Simulation summary

According to r2SCAN meta-GGA, LuAl(BO3)2 [R-3] has a formation energy of -3.15 eV per atom.